{"formula": "monoclinic Sn4Ga2S", "sg": "C2/m", "xc": "r2SCAN meta-GGA", "mass per unit volume [g/cm3]": 6.412, "nearest-neighbor distance averaged over all atoms [Å]": 2.731, "lattice parameter a [Å]": 12.57, "b [Å]": 3.630, "cell length c [Å]": 9.461, "β (conventional cell) [deg]": 129.1}